DFT results

1. KS2Sb (001) (space group #15), 8.8 Å film: DFT (PBEsol) γ_surf 0.19 J/m^2
2. PtPd2NiSi4 (space group Pm): RPBE density of states N(E) averaged over approximately EF ± 0.4 eV 0.288 states/eV per atom
3. MoPt2-type Pt2W, neutral Pt on the W site, 27-atom cell, Pt-rich: r²SCAN+SOC (remark: doubtful: it includes the strain energy of another functional's geometry) formation energy E_f 0.02 eV
4. S2Se2VW, ultrathin sheet: DFT (PBEsol) (remark: doubtful) density of states N(E) averaged over approximately EF ± 0.4 eV 0.511 states/eV per atom
5. GeSi3Ti2 (100) (space group #5), 4.2 Å film: optB88-vdW calculated energy band gap 0.00 eV
6. ClCu2N (space group #5): revPBE ⟨vF⟩ 2.231 10⁵ m/s
7. InGaSb2 (indium gallium antimonide) (space group #156): PBE+D3(BJ) volume per atom 32.4 Å³ per atom
8. HfTiO4 (hafnium titanate) (space group #12), (001) facet, 6.5 Å film: CHGNet 0.3.0+D3(BJ) (machine-learned potential) γ_surf 0.67 J/m^2
9. VNiSi (space group F-43m), neutral V interstitial, 24-atom cell, from the pure elements: DFT (PBE) formation energy E_f 0.40 eV
10. InGaAlP3 (space group P3m1), neutral Al-on-Ga antisite (site 1 of 2), 36-atom cell, from the pure elements: PET-OMat-S (machine-learned potential) formation energy E_f -0.42 eV
11. AuCu3-type lanthanum tristannide: DFT (PBE) cell length a 4.815 Å, ρ 7.366 g/cm³, mean nearest-neighbour distance 3.404 Å, avg. distance from Sn to its 12 NNs 3.404 Å [experiment: a = 4.77 Å (L1_2)]
12. C2SiTa (11-20) (space group #160), 8.0 Å film: rev-vdW-DF2 density of states N(E) averaged over approximately EF ± 0.2 eV 0.240 states/eV per atom
13. MgTe (magnesium telluride) (space group #36), neutral Mg monovacancy, under +1.5% of biaxial strain in the (10-10) plane, 32-atom cell, Mg-rich: DFT (PBE) formation energy E_f 4.02 eV
14. tetragonal strontium dicarbide (space group #139), Ba dopant on a Sr site, 1 in 8: r²SCAN+rVV10 substitution energy 0.37 eV
15. Ga4AlP5 (gallium aluminum phosphide) (space group #44), (100) facet, 7.8 Å film: HSE06@PBE calculated smallest direct gap 2.028 eV
16. β-trisilicon tetranitride (0001), 4.4 Å film: DFT (PBE) γ_surf 2.83 J/m^2 [experiment: Si3N4 (phase not stated): mean surface energy = 1.8 J/m² (powder, clean, not oxidised)]
17. TaV2Nb3C6 (tantalum vanadium niobium carbide) (space group #12): DFT (PBEsol) formation energy per atom -0.57 eV per atom
18. PbCdS2 (lead cadmium sulfide) (space group #166), (11-20) facet, 8.0 Å film: DFT (PBEsol) calculated energy band gap 1.29 eV
19. YB2C2 (space group P4/mbm), Cl substituting for B, 1 in 16: PET-OMat-S (machine-learned potential) substitution energy 5.17 eV
20. NiAl2O4 (space group Fddd): r2SCAN meta-GGA (remark: doubtful) density of states N(E) averaged over approximately EF ± 0.4 eV 0.416 states/eV per atom, spin polarization near the Fermi level -100 %
21. As3Ga2In2Sb (space group #8): DFT (PBEsol) cell length a 14.00 Å, unit cell dimension b 4.226 Å, c 7.364 Å, ρ 5.539 g/cm³, mean nearest-neighbour distance 2.536 Å, ∠(a, c) of the conventional cell 100.0 degrees
22. Ag-In compound AgIn, thin film exposing the (100) face, about 12 Å thick ({101} on the underlying tetragonal axes): DFT (PBE) (remark: doubtful) density of states N(E) averaged over approximately EF ± 0.2 eV 0.348 states/eV per atom
23. SrCaN (strontium calcium nitride) (space group #10), (110) facet, 12.6 Å film: r2SCAN meta-GGA γ_surf 0.61 J/m^2
24. ZrTiN2 (zirconium titanium nitride) (space group #123), neutral Ti monovacancy, 32-atom cell, from the pure elements: SevenNet-l3i5 (machine-learned potential) formation energy E_f 2.82 eV